| Formula | Space group | System | Method | Remark | Result |
|---|---|---|---|---|---|
| baddeleyite-type HfO2 | - | Ag atom occupying a Hf lattice site, in its lowest form at each charge | r2SCAN | not checked against measurements | lowest principal value of the elastic dipole tensor for q = -1, E_F = E_VBM (positive = expansive) 0.6 eV; middle of the three eigenvalues of the elastic dipole P, charge state q = -1, Fermi level pinned at the VBM, P > 0 for expansion 5.1 eV; largest principal elastic dipole component, q = -1, Fermi level referenced to and set at the VBM (positive sign for lattice dilation) 10.9 eV |
| 4H-SiC | P63mc | Cl on C's site next to interstitial F, in its lowest form at each charge | r2SCAN | not checked against measurements | lowest principal value of the force dipole tensor at defect charge q = 0 (positive when it dilates the crystal) 24.0 eV; second-largest principal component of the elastic dipole tensor for charge state 0 (positive if the defect expands the lattice) 28.4 eV; maximum eigenvalue of the elastic dipole tensor P_ij for q = 0 (positive = expansive) 33.2 eV |